{"formula": "ScCr₂Ga₄", "sg": "I4/mmm", "xc": "PBEsol", "incompressibility [GPa]": 144}